[r2SCAN] Zn at the interface of a Σ13 (320)[001] symmetric tilt bicrystal of fcc Cu, occupying Cu lattice sites, 4.34 solutes per nm²: d_min(Zn-Cu) = 2.67 angstrom, net Bader charge of the Zn solute atom = 0.29 e, expansion normal to the boundary relative to the clean boundary = 0.07 angstrom